| compound | symmetry | method | lattice energy [kJ/mol] |
|---|---|---|---|
| SbAsF₈ | #11 | r²SCAN+D4 | 126.9 |